formula & space group & theory & result \\
\hline
AgCuZnAlSe4 & I-4 & r2SCAN+rVV10 & lowest principal plasma energy 2.23 eV; principal plasma energy ratio ħω_p,mid/ħω_p,max 1; fraction of incident solar radiation absorbed by a flat surface 75 %; luminous transmittance in daylight (10 nm film) 90 %; Q_LSP (−ε′/ε″) at 1064 nm 0.56; R at 1064 nm 44 % \\
Bi2In2Ga3SnO11 & P3m1 & r²SCAN & lowest principal plasma energy 0.58 eV; principal plasma energy ratio ħω_p,mid/ħω_p,max 1; fraction of incident solar radiation absorbed by a flat surface 65 %; luminous transmittance in daylight (10 nm film) 76 %; Q_LSP (−ε′/ε″) at 633 nm 0.00; R at 633 nm 16 % \\
Cr3 Cs1 S3 & Fmmm & r²SCAN & lowest principal plasma energy 0.45 eV; principal plasma energy ratio ħω_p,mid/ħω_p,max 0.99; fraction of incident solar radiation absorbed by a flat surface 70 %; luminous transmittance in daylight (200 nm film) 3 %; Q_LSP (−ε′/ε″) at 555 nm 0.00; R at 555 nm 20 % \\